Q: What does r2SCAN with semicore states give for an O atom (bonded to 3 Zn at 1.87 to 1.92 Å) in low-density amorphous InGaZnO4 (5.24 g/cm³) (pristine, quenched model 8) (remark: such values missed their lab check; a learned potential made the glass)?
A: The oxygen-17 quadrupolar coupling C_Q is 3.07 MHz.